First-principles data

MACE-MPA-0 (machine-learned potential) predicts that AuCu<sub>2</sub> (Fm-3m) (remark: doubtful: the cell is unstable against strain in DFT) has a C11 of 77.26 GPa, a C12 of 93.65 GPa and a C44 of -16.88 GPa.

PBEsol+SOC predicts that Li<sub>2</sub>O (dilithium oxide) (Pn-3m) (remark: doubtful: the cell is unstable against strain in DFT) has a C11 of 46.77 GPa, a C12 of 55.72 GPa and a C44 of 32.35 GPa.

PET-MAD-S 1.6 (machine-learned potential) gives Na<sub>6</sub>CSe (P-6m2) a C11 of 11.80 GPa, a C12 of 47.91 GPa, a C13 of 8.45 GPa, a C33 of 40.92 GPa and a C44 of 2.01 GPa.

PET-OMat-S (machine-learned potential) gives BaNi2GeSi (I4mm) a C11 of 115.5 GPa, a C12 of 16.58 GPa, a C13 of 43.31 GPa, a C33 of 56.78 GPa and a C44 of -98.70 GPa.

GGA-PBEsol predicts that TiNF (titanium nitride fluoride) (F-43m) (remark: doubtful: the cell is unstable against strain in DFT) has a C11 of 497.8 GPa, a C12 of 87.17 GPa and a C44 of -101.3 GPa.

LDA gives β-hafnium metal (remark: doubtful: the cell is unstable against strain in DFT) a C11 of 102.1 GPa, a C12 of 128.8 GPa and a C44 of 52.23 GPa.

PET-MAD-S 1.6 (machine-learned potential) predicts that KBaI<sub>3</sub> (P4/mbm) has a C11 of 15.57 GPa, a C12 of 15.33 GPa, a C13 of 4.80 GPa, a C33 of 38.84 GPa and a C44 of 2.69 GPa.

PET-OMat-S (machine-learned potential) predicts that SnCdHgSe<sub>3</sub> (P3m1) has a C11 of 34.12 GPa, a C12 of 43.52 GPa, a C13 of 26.25 GPa, a C33 of 53.53 GPa and a C44 of -27.39 GPa.

SevenNet-l3i5 (machine-learned potential) gives AgCu<sub>3</sub>O<sub>2</sub> (R-3m) (remark: doubtful: it relaxed to a cell whose proportions differ from the given one's by over 8%) a C11 of 90.82 GPa, a C12 of 79.04 GPa, a C13 of 65.69 GPa, a C33 of 79.14 GPa and a C44 of 1.67 GPa.

MACE-MPA-0 (machine-learned potential) predicts that NiW3 (Fm-3m) has a C11 of 232.0 GPa, a C12 of 246.8 GPa and a C44 of 89.84 GPa.

PET-MAD-S 1.6 (machine-learned potential) predicts that MgBeSe<sub>2</sub> (R-3m) has a C11 of 106.0 GPa, a C12 of 73.85 GPa, a C13 of 33.01 GPa, a C33 of 171.5 GPa and a C44 of 38.67 GPa.

MACE-MPA-0 (machine-learned potential) predicts that Cu<sub>3</sub>Ag<sub>3</sub>Sn<sub>2</sub> (R3m) has a C11 of 94.85 GPa, a C12 of 102.3 GPa, a C13 of 67.93 GPa, a C33 of 123.1 GPa and a C44 of -43.66 GPa.